## tetragonal CsCoC4O4 (space group I-4, No. 82)
DD-PBE0 results
computed maximum bandgap in the neighbourhood of the Fermi energy: 6.988 eV
computed HOMO-LUMO gap: 6.988 eV